* SnGe₄Si₇ in Cm: GGA-PBE wavenumber of the lowest-lying optical phonon at the Brillouin zone centre (negative if imaginary) 43.57 cm⁻¹
* antiperovskite Y₃InC, -2.4% biaxial strain parallel to (110): PET-OMat-S (machine-learned potential) wavenumber of the lowest-lying optical phonon at the Brillouin zone centre (negative if imaginary) 93.84 cm⁻¹